First-principles data

Al3P2As (P3m1), -1.5% uniaxial strain along [0001] by DFT (PBEsol) -> elastic strain energy 2.117 meV per atom, σ_uniaxial (tensile > 0) -2.083 GPa
Li₈HfO₆ (R3̄, #148), biaxially strained by +0.8% in the (0001) plane by DFT (PBEsol) -> elastic strain energy 0.633 meV per atom, mean in-plane stress σ∥ (positive = tensile) 1.617 GPa
ZrSnSSe₃ (P3m1, #156), biaxially strained by +2% in the (0001) plane by DFT-LDA -> elastic strain energy 8.635 meV per atom, mean in-plane stress σ∥ (positive = tensile) 2.738 GPa
Sc₂InAlN₄ (R3̄m, #166), +2% axial strain along [0001] at fixed cross-section by DFT (PBEsol) -> elastic strain energy 5.413 meV per atom, σ_uniaxial (tensile > 0) 8.243 GPa
SiGeO₄ (I4₁md, #109), under uniaxial strain of -2% in the [001] direction by PBEsol+D3(BJ) -> elastic strain energy 6.078 meV per atom, σ_uniaxial (tensile > 0) -11.30 GPa
Hf₂ZrTiO₈ (Pm, #6), +4.5% biaxial strain parallel to (010), zero out-of-plane strain by SevenNet-0+D3(BJ) (machine-learned potential) -> elastic strain energy 44.97 meV per atom, mean in-plane stress σ∥ (positive = tensile) 12.50 GPa
Hf3TiN4 (R-3m), +2.4% biaxial strain in the (10-10) plane, other dimensions held by PET-MAD-S 1.6 (machine-learned potential) -> elastic strain energy 20.57 meV per atom, mean in-plane stress σ∥ (positive = tensile) 11.70 GPa
WMoSe4 (P-3m1), +1.5% biaxial strain in the (0001) plane by PBE+D3(BJ) -> elastic strain energy 5.771 meV per atom, mean in-plane stress σ∥ (positive = tensile) 3.234 GPa
MgZnO₂ (P4/mmm, #123), +2% axial strain along [100] at fixed cross-section by rigid-ion Morse (force field) -> elastic strain energy 3.572 meV per atom, σ_uniaxial (tensile > 0) 6.010 GPa
rhombohedral perovskite cesium trichlorogermanate, under uniaxial strain of +1.5% in the [11̄00] direction by rSCAN -> elastic strain energy 0.194 meV per atom, σ_uniaxial (tensile > 0) 0.200 GPa
NbO2 (I41/amd), +3% biaxial strain in the (001) plane by PET-OMat-S (machine-learned potential) -> elastic strain energy 38.47 meV per atom, mean in-plane stress σ∥ (positive = tensile) 15.24 GPa
W₂Se₃Te, 2D slab, -2% in-plane biaxial strain by Stillinger-Weber (force field) -> elastic strain energy 11.78 meV per atom, mean normal membrane stress (tension positive) -3.025 N/m
SnGeO4 (Cmmm), +1% biaxial strain in the (001) plane by PBE+D3(BJ) -> elastic strain energy 1.994 meV per atom, mean in-plane stress σ∥ (positive = tensile) 3.123 GPa
CdZn5S5Se (P3m1), +2% biaxial strain in the (11-20) plane by PBE+D3 -> elastic strain energy 6.310 meV per atom, mean in-plane stress σ∥ (positive = tensile) 2.445 GPa
Fe₂Co₃Ni₃ (P4mm, #99), biaxially strained by +3% in the (001) plane by DFT (PBEsol) (remark: doubtful) -> elastic strain energy 14.29 meV per atom
δ-AuSn (P63/mmc), +2% uniaxial strain along [11-20], other dimensions held by PET-MAD-S 1.6 (machine-learned potential) -> elastic strain energy 2.965 meV per atom, σ_uniaxial (tensile > 0) 2.044 GPa
GeSi3 (P2/m), -1.6% biaxial strain in the (100) plane by GFN1-xTB (tight binding) -> elastic strain energy 6.186 meV per atom, mean in-plane stress σ∥ (positive = tensile) -2.788 GPa
SnSe₂ (stannic selenide), 2D slab, +2.4% in-plane biaxial strain by DFT (PBE) -> elastic strain energy 10.53 meV per atom, mean normal membrane stress (tension positive) 1.559 N/m
NaCuO (I4/mmm), +1% biaxial strain in the (001) plane by MACE-MPA-0 (machine-learned potential) -> elastic strain energy 0.993 meV per atom, mean in-plane stress σ∥ (positive = tensile) 0.982 GPa
ZrNBr (zirconium nitride bromide), 2D slab, +1% in-plane biaxial strain by DFT-LDA -> elastic strain energy 2.428 meV per atom, mean normal membrane stress (tension positive) 1.692 N/m
MgZn3O4 (Amm2), -2.4% uniaxial strain along [010], other dimensions held by vdW-DF-cx -> elastic strain energy 4.609 meV per atom, σ_uniaxial (tensile > 0) -5.096 GPa
Al₄PAs₃ (P4̄3m, #215), +2% axial strain along [001] at fixed cross-section by r2SCAN meta-GGA -> elastic strain energy 3.291 meV per atom, σ_uniaxial (tensile > 0) 2.404 GPa
TaS₂ (tantalum disulphide), 2D slab, +4% in-plane biaxial strain by DFT (PBE) (remark: doubtful) -> elastic strain energy 32.84 meV per atom
cubic tungstia, biaxially strained by -1% in the (001) plane by DFT (PBE) -> elastic strain energy 5.865 meV per atom, mean in-plane stress σ∥ (positive = tensile) -6.987 GPa